Calculated properties

RuWCN in P-6m2 | DFT (PBEsol) | ρ_calc 12.89 g/cm³ | ⟨dNN⟩ 2.141 Å | a 2.874 Å | length of lattice vector c 11.20 Å | mean bond length between the W site and its 6 nearest neighbours 2.146 Å